We ran DFT-LDA on an atomically thin sheet of CoBr₂ and found that its magnetic moment is 1.0 Bohr magnetons per atom.
When an atomically thin sheet of ordered In₀.₇₅Ga₀.₂₅Se₀.₇₅S₀.₂₅ (+1.5% biaxial strain in its plane) is calculated with MS2, the ionization potential is 6.1 eV.
When Co₃HgC in Pm-3m is calculated with MACE-MPA-0 (machine-learned potential) (remark: without LO-TO splitting), the highest-frequency Γ mode without LO–TO splitting is 456 cm^-1.
When InGaNAs in P3m1 (+2% uniaxial strain along [0001]) is calculated with PET-MAD-S 1.6 (machine-learned potential), the E_strained − E_unstrained is 3.675 meV/atom and the tension-positive uniaxial stress is 3.122 GPa.
When SrAl2HfO6 in Imm2 is calculated with GGA-PBE (remark: doubtful: it includes the strain energy of another functional's geometry), the formation energy from the elements is -3.1 eV per atom.
We ran GGA-PBE on ordered Sc₀.₂₅In₀.₅Al₀.₂₅N in P4mm (+2.4% uniaxial strain along [110]) and found that its cell volume per atom is 12 Å³ per atom.
Experimentally, GeO2 (P3221) has a band gap of 6.6 eV (hexagonal, quartz type). When alpha-quartz GeO₂ in P3₂21 is calculated with PBE0@PBE, the computed smallest direct gap is 6.133 eV.
In experiments on NiCo2S4 (spinel, Fd-3m), the band gap is 0 eV (metallic, no gap). We ran revPBE on NiCo₂S₄ in C2/m and found that its computed E_gap is 0.0 eV.
When AlInN2 in P4/mmm (on the lattice of ScInN2) is calculated with GGA-PBE, the elastic stiffness coefficient c33 is 138.5 GPa, the elastic stiffness coefficient c44 is 144.3 GPa, the Poisson's ratio (Voigt–Reuss–Hill average) is 0.215, the longitudinal wave velocity of the polycrystalline aggregate is 6.134 km/s, the shear sound speed (polycrystalline) is 3.697 km/s and the Debye temperature (elastic) is 526.7 K.
We ran GFN1-xTB (tight binding) on Ga3PAs2 in I-4m2 and found that its elastic stiffness coefficient c44 is 37.83 GPa, its Poisson's ratio (Voigt–Reuss–Hill average) is 0.282, its calculated Vickers hardness (empirical relation) is 4.655 GPa, its longitudinal wave velocity of the polycrystalline aggregate is 4.701 km/s, its shear sound speed (polycrystalline) is 2.589 km/s and its Debye temperature (elastic) is 300.1 K.
We ran GGA-PBEsol on MgAl₃B₈ in Pmmm (+3.6% biaxial strain in the (001) plane) and found that its a-axis length is 3.383 Å, its b-axis length is 5.428 Å, its c-axis length is 5.998 Å, its density is 2.890 g/cm^3, its average distance from each atom to its closest neighbor is 1.972 Å and its shortest bond length from B to its first coordination sphere is 1.735 Å.
When In₅AlAs₆ in P-4m2 (at 6 GPa) is calculated with MACE-MPA-0 (machine-learned potential), the cell volume per atom is 26 Å³ per atom.
When Th₂Si in I4/mcm is calculated with GGA-PBEsol, the lowest optical phonon frequency at Γ (imaginary shown as negative) is -43.15 cm^-1.
We ran MACE-MPA-0+D3(BJ) (machine-learned potential) on CdZnAl4O8 in F-43m and found that its compression modulus is 188 GPa.
We ran GGA-PBEsol on ordered AlP₀.₅As₀.₅ in R3m and found that its static dielectric constant κ is 11.
When InAuO in Cmme (-0.75% biaxial strain in the (001) plane) is calculated with MACE-MPA-0 (machine-learned potential), the cell volume per atom is 22 Å³ per atom.
We ran MACE-MPA-0 (machine-learned potential) on Y4SbO4Cl in P2/m and found that its compression modulus is 73 GPa.
When Nb₃Mo₃PtAl in R3 is calculated with GGA-PBE, the formation energy from the elements is -0.3 eV per atom.
When CoPd₃GeSi₃ in Pm is calculated with GGA-PBE, the cell volume per atom is 15 Å³ per atom.
We ran GGA-PBE on Pb₃HgS₃Se in Pm and found that its CBM effective mass is 0.39 m₀.
When Cd₂ZnS₂Se in I-4m2 (-0.5% biaxial strain in the (001) plane) is calculated with PET-OMat-S (machine-learned potential), the cell volume per atom is 25 Å³ per atom.
We ran optB86b-vdW on ordered Ge₀.₅Si₄.₅C in P3m1 (+2.25% biaxial strain in the (0001) plane, other dimensions held) and found that its electronic density of states near the Fermi level (within about 0.4 eV) is 0.078 states/eV per atom.
We ran GGA-PBEsol on GeSi3O8 in C2/m and found that its hole effective mass mh* harmonically averaged over directions is 1.257 m₀.
We ran PET-MAD-S 1.6 (machine-learned potential) on CuSbC₂O₆ in R-3 (at 4.5 GPa) and found that its cell volume per atom is 11 Å³ per atom.